Formula  System  Method  Remark  ΔE‡ (from the adsorbed state) [eV]  ΔE‡ relative to the separated reactants [eV]
clean (111) facet of Cu  reaction HfCp2Me2 → Hf(C5H5)2Me* + Me* (HfCp2Me2 = bis(cyclopentadienyl)dimethylhafnium), 0.88 nm² cell  RPBE//r²SCAN+rVV10  r2SCAN+rVV10 missed its lab check on barriers; a lower path may exist  1.45  1.89